DFT results

| Crystal | System | Method | Remark | A_iso(¹³⁹La) [MHz] | Anisotropic ¹³⁹La hyperfine coupling constant b (A∥ = a + 2b) [MHz] |
|---|---|---|---|---|---|
| A-type La2O3 | vacancy-H pair (Va_O–H_i), charge -3, spin 1, on the O site with 4 La at a mean 2.39 Å, about C3v symmetry, nucleus: La with 6 O at 2.41 to 2.87 Å, 3.71 Å from the atom with the most spin | DD-PBE0 on HSE06 geometries | hardly checked against measurements for such a metal; not fully relaxed; the orbital term is left out, and may be large; the isotropic part lacks core polarization | -87.2 | 1.65 |